{"compound": "ZnInGaO4", "space_group": "R3m", "system": "B on Zn's site, ordered model, charge +1, no free-carrier scattering, 1e20 defects/cm³, 300 K, relaxation-time approximation", "method": "HSE06 (partly with r2SCAN force constants) + T-matrix and Boltzmann transport", "remark": "the same calculation in r2SCAN missed its lab check on dopants that give free carriers; the defect's scattering is probably a little low; the real, disordered material conducts heat much less well", "phonon mean free path (below which 50% of the heat is carried) [nm]": 240}